According to HSE06, Mn2GaS4 (Fd-3m) (remark: not the ground state) has a magnetization M of 1.29 μB per atom.

According to optB88-vdW, FeHf2Ga2 (P4/mbm) has a magnetization M of 0.21 μB per atom.

According to r2SCAN, TaWCo$_{6}$ (Pmm2, #25) (-2% biaxial strain parallel to (001)) has a magnetization M of 0.44 μB per atom.

At the HSE06 level, Ba$_{3}$NiO$_{4}$ (R$\bar{3}$c, #167) (+1% [0001] uniaxial strain) shows a magnetization M of 0.25 μB per atom.